Computed values

HSE06+rVV10 on r2SCAN+rVV10 geometries gives one Cr atom on free-standing graphene with a divacancy whose 4 rim atoms each carry one H (remark: not checked against measurements; assumes that the spin changes freely) an out-of-plane migration barrier through the layer from the landing site of 0.70 eV.
transition-state theory on optB88-vdW//r2SCAN+rVV10 gives the reaction Si(nPr)Cl3 → Si(nPr)Cl2* + Cl* (Si(nPr)Cl3 = trichloro(propyl)silane) on clean copper (111) surface (0.88 nm² periodic slab, gas held at 10 Pa) (remark: r2SCAN+rVV10 missed its lab check on sticking probabilities) an activation energy for reaction out of the adsorbed state from the Arrhenius equation at 250 °C of 0.96 eV, a base-10 logarithm of the unimolecular rate constant from the adsorbed state in s⁻¹ at 250 °C of 3.2, a log10 of the reverse rate constant in s⁻¹ at 250 °C of -0.9 and a log10 of the forward rate per site in s⁻¹ at 250 °C, ignoring the reverse reaction of -3.3.
r2SCAN+rVV10 predicts that the etch step (*C)3CH + H2O(g) → (*C)3C(OH) + H2(g) (H2O replacing H) on diamond(111), with one H on each top C atom (0.88 nm² surface cell) has a bond distance of the new C–O bond in the final state of 1.44 Å.
ωB97M-V//r2SCAN+rVV10 predicts that the reaction Hf(NH2)3* + F* + NH3(g) → Hf(NH2)4* + HF(g) at a top Hf atom (originally bonded to already come out onto the surface, 6.3 Å from its site, and has 6 F) on fluorinated m-HfO$_2$($\bar{1}$11) with 18.3 F/nm² (with surface reconstruction, 1.31 nm² surface cell) (remark: not checked against measurements; the surface has many rebuilt forms, and lower ones may exist; the surface is metastable, as it has a lower form) has a ligand uptake energy (negative = exothermic) of 1.00 eV.
PBEsol ΔSCF on r2SCAN geometries gives an O atom (bonded to 3 Hf at 2.00 to 2.13 Å; 2.4 Å from the defect's centre; 4.1 Å into the amorphous HfO2 from the electrode's outer plane) at interstitial O (2.2 Å into the amorphous HfO2 from the electrode's outer plane) in a stack of amorphous HfO2 between TaN(001) electrodes with 4.8 more O per nm² (remark: atoms' shifts narrowly missed their lab check; one small model of the interface; the stack has a lower, rebuilt form) an O 1s BE shift vs. the same atom without the defect of -0.27 eV, an initial-state component of the O 1s CLS vs. the same atom in the defect-free cell of -0.26 eV and a screening part of the defect-induced O 1s core-level shift (same atom, with vs. without the defect) of -0.01 eV.
LAK on r2SCAN geometries predicts that an O atom (bonded to 1 In and 1 Ga at 1.79 to 2.06 Å) in non-crystalline In–Ga–Zn oxide with [In]:[Ga]:[Zn] = 2:3:1 (pristine structure from quench run 2) (remark: such values missed their lab check; a learned potential made the glass; the sign means little, as η is near 1) has a ¹⁷O C_Q of -5.37 MHz.
r2SCAN+rVV10 gives one Cl2 molecule in hybrid organosilica glass (SiCOH) with CH$_2$ substituted for one in four bridging oxygens (simulation cell Si$_{32}$C$_{16}$O$_{48}$H$_{32}$) (at the bottleneck of one simulation cell, in a ring of 8 Si, 1 C and 7 O atoms, centered 1.9 Å from the nearest atom of the unperturbed glass, shortest contact Cl–H 2.37 Å) (remark: the glass is a bond-switching model; for the intact gas, which may also react with the glass; one of the path's saddles is unconfirmed, so the barrier may be too low) a diffusion jump length λ of 2.5 Å, a net displacement of the most displaced host atom in the barrier-crossing event of 1.0 Å, a single-jump E$_a$ from the less stable side (coarser settings) of 0.01 eV and an E$_{TS}$ − E(deeper site) for that single hop at coarser settings of 0.98 eV.
transition-state theory on optB88-vdW//r2SCAN+rVV10 gives the reaction Hacac → C5H7O2* + H* (by C-H scission, with further changes of bonds; Hacac = acetylacetone (enol)) on clean (001) surface of C54-type TiSi$_2$ (1.57 nm² periodic slab, gas held at 10 Pa) (remark: r2SCAN+rVV10 missed its lab check on sticking probabilities; assumes that the H is carried off; other bonds change too; the slab has a lower form; with estimated vibrations) a log10 of the site-normalised net rate (s⁻¹) at 150 °C, parallel reactions not considered of -3.8, a log10 of the site-normalised net rate (s⁻¹) at 250 °C, parallel reactions not considered of -0.8, a log10 of the site-normalised net rate (s⁻¹) at 350 °C, parallel reactions not considered of 1.2 and a log10 of the site-normalised net rate (s⁻¹) at 450 °C, parallel reactions not considered of 2.7.
r2SCAN on HSE06 geometries predicts that Sn substituting for Si ($\mathrm{Sn_{Si}}$) in beta-Si$_3$N$_4$ (charge -1, spin 1/2, about Cs symmetry, nucleus: N with 3 Si at 1.74 to 1.77 Å, 3.03 Å from the atom with the most spin) (remark: this charge is never the stable one; in a test radical the isotropic part was over 25% off the all-electron value) has an isotropic ¹⁴N hfcc of 4.84 MHz and a dipolar hyperfine coupling T of ¹⁴N (A∥ = A$_{iso}$ + 2T) of 1.32 MHz.
optB88-vdW//rev-vdW-DF2 predicts that the reaction CHCHC(O)CHCC* → CCHC(O)CHCC* + H* on Rh(211) (remark: the same calculation in rev-vdW-DF2 missed its lab check) has an E$_a$ from the adsorbed reactant of 0.66 eV.
rev-vdW-DF2 predicts that CH3N(C)CH(O)CHN(C)CH3 adsorbed on Co(0001) has a smallest bond length between C of the adsorbate and Co of the surface of 1.82 Å, a smallest bond length between N of the adsorbate and Co of the surface of 2.12 Å, a smallest bond length between O of the adsorbate and Co of the surface of 1.89 Å, a maximum C–N bond distance in the adsorbate of 1.50 Å, a C–C bond length in the adsorbate of 1.53 Å and a carbon–oxygen bond length in the adsorbate of 1.38 Å.
HSE06 ΔSCF on r2SCAN geometries gives C substituting for O ($\mathrm{C_{O}}$) in m-ZrO$_2$ (charge -2, on the O site with 4 Zr at 2.15 to 2.27 Å, atom: O with 3 Zr at 2.01 to 2.19 Å, 2.6 Å from the defect) (remark: such values missed their lab check) a ΔE$_B$(O 1s) relative to the same site in the perfect lattice of -0.68 eV and an O 1s core-level shift with respect to the site-averaged pristine bulk value of -0.93 eV.
r2SCAN with HSE06 band edges + a polaron self-interaction correction predicts that Mg substituting for Ga ($\mathrm{Mg_{Ga}}$) in α-Ga$_2$O$_3$ [No. 167] (remark: a charge may not be stable; this method missed its lab check on levels) has a zero-phonon line for electron capture in charge state 0 of 3.62 eV, a lattice relaxation energy for electron capture by the 0 charge state of 1.18 eV, a mean energy of the phonons coupled to electron capture by a center of charge 0 of 55 meV, a Huang–Rhys factor (lower bound) for electron capture in the 0 charge state of 21.5, a classical electron capture barrier ΔE$_b$ (initial charge 0) of 1.25 eV and a PL band width W(300 K) for electron capture by the 0 state of 0.68 eV.
RPBE predicts that H solute occupying an interstitial site at a Σ75 (3 $\bar{4}$ 0)/(2 $\bar{1}$1 10) asymmetric boundary in bcc Mo, θ = 52.2° (site ranked 2 of 210 by stability with a machine-learned interatomic potential (1 = most stable), 0.67 solute atoms/nm²) (remark: not checked against measurements) has an E$_{seg}$ relative to the most stable site in bulk Mo (negative if bound) of -0.87 eV.
scalar-relativistic r2SCAN gives a free pair of neutral nitrogen and strontium atoms (energetically most favorable electronic state identified) a highest occupied one-electron energy level at an internuclear separation of 0.45 Å of -3.69 eV, a highest occupied one-electron energy level at an internuclear separation of 0.5 Å of -3.32 eV, a highest occupied one-electron energy level at an internuclear separation of 0.6 Å of -2.82 eV, a highest occupied one-electron energy level at an internuclear separation of 0.7 Å of -2.60 eV, a highest occupied one-electron energy level at an internuclear separation of 0.8 Å of -2.54 eV and a highest occupied one-electron energy level at an internuclear separation of 0.9 Å of -2.52 eV.
harmonic transition-state theory on rev-vdW-DF2 gives C–N bond scission of adsorbed CN to C* and N* on Ru(10$\bar{1}$5) (remark: this method missed its lab check on barriers) a log10 of the forward rate constant in s⁻¹ at 200 °C of -1.9, a log10 of the forward rate constant in s⁻¹ at 300 °C of 0.7, a log10 of the forward rate constant in s⁻¹ at 400 °C of 2.5 and a lg(k$_{rev}$/s⁻¹) at 300 °C, site-normalised, unit coverages of 0.5.